Calculated properties

Within r²SCAN, the point defect C_Ge in FeSi-type RuGe (1/16 substitution) is found to have a lattice parameter a of 4.836 Å, an average distance from the dopant site to its 13 nearest neighbors of 2.746 Å and a relative change in mean atomic volume of -1.115 %.
The point defect Mg_Au (site 2 of 2) in AuCsF4 (C2/m, monoclinic) (1/4 substitution) was studied in r²SCAN, where its lattice parameter a equals 8.400 Å, its unit-cell edge length b equals 12.83 Å, its unit-cell edge length c equals 5.307 Å, its average distance from the dopant site to its 4 nearest neighbors equals 1.896 Å and its relative change in mean atomic volume equals -1.969 %.
Mg2Ba2P2O (I4/mmm, tetragonal) was studied in HSE, where its lattice parameter a equals 4.325 Å, its unit-cell edge length c equals 16.69 Å, its ρ equals 4.270 g cm⁻³, its mean nearest-neighbor separation equals 2.512 Å and its average distance between P and its 8 nearest neighbours equals 3.010 Å.
Within r²SCAN, RuRhAl12 (Amm2) is found to have a lattice parameter a of 8.934 Å, a unit-cell edge length b of 7.435 Å and a unit-cell edge length c of 6.535 Å.
Al2InP2As (Cm, monoclinic) was studied in HSE, where its lattice parameter a equals 13.28 Å, its unit-cell edge length b equals 4.017 Å, its unit-cell edge length c equals 5.683 Å, its ρ equals 3.698 g cm⁻³, its mean nearest-neighbor separation equals 2.410 Å and its conventional-cell β equals 115.1 deg.
Within r²SCAN, MoTi7CN3 (Cm, monoclinic) is found to have a lattice parameter a of 9.718 Å, a unit-cell edge length b of 4.194 Å and a unit-cell edge length c of 8.258 Å.
Within r²SCAN, Cu substituting for Au in HfAuIn (Cmcm) (1 in 10) is found to have a lattice parameter a of 3.416 Å, a unit-cell edge length b of 22.07 Å, a unit-cell edge length c of 3.396 Å, an average distance from the dopant site to its 8 nearest neighbors of 2.877 Å and a relative change in mean atomic volume of -0.923 %.
Within r²SCAN, the point defect Si_Al (next to 6 Al and 4 Ni) in Al7Ni5Ca (C2, monoclinic) (1/14 substitution) is found to have a lattice parameter a of 9.861 Å, a unit-cell edge length b of 8.425 Å, a unit-cell edge length c of 4.952 Å, an average distance from the dopant site to its 10 nearest neighbors of 2.558 Å and a relative change in mean atomic volume of -1.029 %.
The point defect Fe_Si in Sc5Si3 (P63/mcm, hexagonal) (1/12 substitution) was studied in r²SCAN, where its lattice parameter a equals 7.866 Å, its unit-cell edge length c equals 5.823 Å, its average distance from the dopant site to its 11 nearest neighbors equals 2.879 Å and its relative change in mean atomic volume equals -0.471 %.
Within r²SCAN, Zn5Au4Y2 (Fmmm, orthorhombic) is found to have a lattice parameter a of 5.312 Å, a unit-cell edge length b of 9.044 Å and a unit-cell edge length c of 17.23 Å.
Within HSE, O substituting for Cl in cubic perovskite TlMnCl3 (Pm-3m) (1 in 18) is found to have a lattice parameter a of 5.012 Å, an average distance from the dopant site to its 2 nearest neighbors of 1.834 Å and a relative change in mean atomic volume of -2.395 %.
Within r²SCAN, the point defect Sb_Ag in wurtzite-stannite SnHgAg2Se4 (1/8 substitution) is found to have a lattice parameter a of 8.454 Å, a unit-cell edge length b of 7.416 Å, a unit-cell edge length c of 7.246 Å, an average distance from the dopant site to its 4 nearest neighbors of 2.765 Å and a relative change in mean atomic volume of 0.698 %.